DFT results

* gaseous CFBr3, name: tribromofluoromethane: ωB97X-D3(BJ) Hirshfeld charge of the carbon atom 0.05 e, Hirshfeld charge of the fluorine atom -0.06 e, per-atom Br Hirshfeld charge 0.00 e